Simulation summary

We ran LDA on sulfur incorporated on the tellurium sublattice in Sc6CuTe2 in No. 189 (on 1 of 6 sublattice sites) and found that its DOS near EF (about ±0.4 eV) is 1.172 states/eV per atom.